First-principles data

vysotskite (PdS) (P42/m, No. 84) by SCAN → unit-cell edge length a 6.457 angstrom, c 6.619 angstrom [experiment: a = 6.43, c = 6.63 Å (tetragonal)]
YbTe (Fm-3m) by r2SCAN+D4 → elastic stiffness coefficient c33 116 GPa, elastic stiffness coefficient c44 22.3 GPa, elastic stiffness coefficient c66 22.3 GPa